Simulation summary

At the DFT-PBEsol level, ordered WSi0.5Ge0.5 (Cmmm) shows an electronic density of states near the Fermi level (within about 0.2 eV) of 0.666 states/eV per atom and a Fermi velocity averaged over the Fermi surface of 6.613 10⁵ m/s.
According to optB88-vdW, La2Ru4ZnGe3 (P-4m2) has an electronic density of states near the Fermi level (within about 0.2 eV) of 0.473 states/eV per atom.
At the DFT (r2SCAN) level, BaMgAu (P4/nmm) shows an electronic density of states near the Fermi level (within about 0.2 eV) of 0.699 states/eV per atom.
According to DFT-PBEsol, TiAgInSn (Pmmm) has an electronic density of states near the Fermi level (within about 0.2 eV) of 0.511 states/eV per atom, a Fermi velocity averaged over the Fermi surface of 4.391 10⁵ m/s, a Voigt–Reuss–Hill shear modulus of 36.09 GPa, a Young's modulus (Voigt–Reuss–Hill average) of 96.46 GPa, a polarization-averaged intraband plasma energy of 4.506 eV and a mean ρ0 × λ over crystal directions of 14.61 10⁻¹⁶ Ω m².
At the r²SCAN+rVV10 level, CuInSn (P6_3mc) (constrained to the AuInSn lattice) shows an electronic density of states near the Fermi level (within about 0.2 eV) of 0.452 states/eV per atom.
At the rev-vdW-DF2 level, Sc2TiAlC (P4/mmm) shows an electronic density of states near the Fermi level (within about 0.2 eV) of 0.485 states/eV per atom.
At the hybrid DFT (HSE06) level, W2Ru3Al (P4/mmm) (on the lattice of Ti2Ru3Al) shows an electronic density of states near the Fermi level (within about 0.2 eV) of 0.683 states/eV per atom.
According to DFT-PBEsol, LaYAuGe (Amm2) (constrained to the LaYRhGe lattice) has an electronic density of states near the Fermi level (within about 0.2 eV) of 0.697 states/eV per atom, a Fermi velocity averaged over the Fermi surface of 3.226 10⁵ m/s, a polarization-averaged intraband plasma energy of 3.186 eV and a mean ρ0 × λ over crystal directions of 17.77 10⁻¹⁶ Ω m².
According to DFT (LDA), MgTl (Pm-3m) (constrained to the LiTl lattice) has an electronic density of states near the Fermi level (within about 0.2 eV) of 0.283 states/eV per atom and a Fermi velocity averaged over the Fermi surface of 17.43 10⁵ m/s.
According to HSE12s, V3PdN (Pm-3m) has an electronic density of states near the Fermi level (within about 0.2 eV) of 0.656 states/eV per atom, an elastic stiffness constant C11 of -24.75 GPa, an elastic stiffness constant C12 of 381.3 GPa and an elastic stiffness constant C44 of 20.39 GPa.
According to hybrid DFT (HSE06), La3Sn (I4/mmm) has an electronic density of states near the Fermi level (within about 0.2 eV) of 1.009 states/eV per atom and a Fermi velocity averaged over the Fermi surface of 4.284 10⁵ m/s.
According to HSEsol, TiAu5 (Cmmm) has an electronic density of states near the Fermi level (within about 0.2 eV) of 0.337 states/eV per atom, a spin polarization near EF of 7.08 % and a highest spin magnetic moment among all atomic sites of 0.918 Bohr magnetons.
According to DFT (r2SCAN), MoIr3 (P63/mmc) (remark: doubtful) has an electronic density of states near the Fermi level (within about 0.2 eV) of 0.659 states/eV per atom.
At the rMS-RPBEl level, TiZn3 (P63/mmc) (on the lattice of ZrZn3) shows an electronic density of states near the Fermi level (within about 0.2 eV) of 0.574 states/eV per atom.
According to DFT (LDA), WMnAl (I4mm) (constrained to the CrMnAl lattice) has an electronic density of states near the Fermi level (within about 0.2 eV) of 0.380 states/eV per atom and a Fermi velocity averaged over the Fermi surface of 3.956 10⁵ m/s.
At the TPSS level, ordered Hf0.5Zr0.5Ge (R-3m) shows an electronic density of states near the Fermi level (within about 0.2 eV) of 0.255 states/eV per atom and a Fermi velocity averaged over the Fermi surface of 4.879 10⁵ m/s.
At the DFT (LDA) level, FeCo3Ga4 (P4/mmm) (remark: doubtful) shows an electronic density of states near the Fermi level (within about 0.2 eV) of 0.840 states/eV per atom and a spin polarization near EF of -31.95 %.
According to SCAN+rVV10, Ir2Si (Fm-3m) has an electronic density of states near the Fermi level (within about 0.2 eV) of 0.764 states/eV per atom and a Fermi velocity averaged over the Fermi surface of 7.202 10⁵ m/s.
According to rVV10, Sc2ZrN2 (R-3m) has an electronic density of states near the Fermi level (within about 0.2 eV) of 0.529 states/eV per atom, a Voigt–Reuss–Hill shear modulus of 42.08 GPa, a Young's modulus (Voigt–Reuss–Hill average) of 114.2 GPa, an elastic stiffness constant C11 of 299.3 GPa, an elastic stiffness constant C12 of 74.39 GPa and an elastic stiffness constant C13 of 52.90 GPa.
At the LDA+SOC level, PtAg8 (I4/mmm) shows an electronic density of states near the Fermi level (within about 0.2 eV) of 0.271 states/eV per atom.
According to rVV10, ZrTe2 (R-3m) (-0.5% biaxial strain in the (0001) plane) has an electronic density of states near the Fermi level (within about 0.2 eV) of 0.311 states/eV per atom, a Fermi velocity averaged over the Fermi surface of 4.653 10⁵ m/s, a strain energy of 0.367 meV atom⁻¹ and an average in-plane normal stress (+ tensile, − compressive) of -0.337 GPa.
According to DFT-PBEsol, Ti4Cd3Hg (I4/mmm) has an electronic density of states near the Fermi level (within about 0.2 eV) of 1.068 states/eV per atom, a spin polarization near EF of -20.61 %, a Voigt–Reuss–Hill shear modulus of 48.86 GPa, a Young's modulus (Voigt–Reuss–Hill average) of 126.5 GPa, an elastic stiffness constant C11 of 147.2 GPa and an elastic stiffness constant C12 of 67.43 GPa.
According to r²SCAN+rVV10, SrNiGe3 (I4mm) has an electronic density of states near the Fermi level (within about 0.2 eV) of 0.319 states/eV per atom.
At the DFT (r2SCAN) level, ordered Sn0.125Ge0.25Si0.625 (P3m1) shows an electronic density of states near the Fermi level (within about 0.2 eV) of 0.103 states/eV per atom.